DFT results

- amorphous SiO2 with 4.1 OH per nm², I atom (in GeI2; bonded to Ge; one of 2 alike) of the adsorbed product of the step O-H* + O-GeI3* → (O)2GeI2* + HI (earlier: GeI4 binds at O-H and loses I as HI), coverage 0.69 per nm²: r²SCAN on r²SCAN+rVV10 geometries (remark: one small patch, and a learned potential made the glass; the surface is metastable, as it has a lower form; the product may have lower forms) Bader charge of I (ground state) -0.21 e, Bader charge of I (with the core hole, counting its charge) 0.32 e, adsorbate's gain of Bader electrons with the core hole (which overstates the charge transfer) 0.21, range of the initial-state I 3d5/2 shifts over the like atoms (highest less lowest) 0.29 eV